Calculated properties

Within GGA-PBEsol, CaCdMo2O8 [I-4] (-1% biaxial strain in the (100) plane) is found to have a c-axis lattice parameter of 11.07 Å, a density ρ of 5.302 g/cc, an average nearest-neighbor distance of 1.872 Å, a minimum distance from Cd to its nearest neighbors of 2.369 Å, a distance from Cd to its farthest first-shell neighbor of 2.425 Å and a relative change in the (100) interplanar spacing of 1.003 %. ordered Ga0.5Al0.5Bi [P-4m2] was studied in LDA, where its K_0 equals 46 GPa.